Compound & Symmetry & Functional & Remark & Result \\
\hline
TcKRb$_2$O$_4$ & I$\bar{4}$ & PBEsol & - & G$_{Hill}$ 11.48 GPa; E$_{Hill}$ 30.63 GPa; elastic stiffness coefficient c$_{11}$ 73.92 GPa; elastic stiffness coefficient c$_{12}$ 24.88 GPa; elastic stiffness coefficient c$_{13}$ 22.63 GPa \\
Ga$_3$NAs$_2$ & P3m1 & HSE06 & - & density of states N(E) averaged over approximately E$_F$ ± 0.2 eV 0.066 states/eV per atom \\
SnRhCoMn & Pmmm & MACE-MPA-0 (machine-learned potential) & - & bulk modulus 174 GPa \\
PbSnZn$_2$Sb$_4$ & I$\bar{4}$ & PBEsol+D3 & doubtful: it includes the strain energy of another functional's geometry & E$_f$ 0.06 eV atom⁻¹ \\